0.5 ML O(3-fold hollow)/Mo(110)-(2×1), surface Mo atom (bonded to O and 10 Mo, and to N of the adsorbate; 0.9 Å below the adsorbate-free surface's top heavy atom; one of 2 alike) beside reacted Hf(NEtMe)4 (split into C9H24HfN3 (on Mo and O) and C3H8N (on Mo)), θ = 0.55 nm⁻² by RPBE ΔSCF on r2SCAN+rVV10 geometries (remark: its lab check passed, but had no case like this; other products may be lower) -> Mo 3d5/2 binding energy (referenced to the Fermi level, calibrated to one measured line) 227.95 eV, Mo 3d5/2 CLS relative to the substrate component 0.06 eV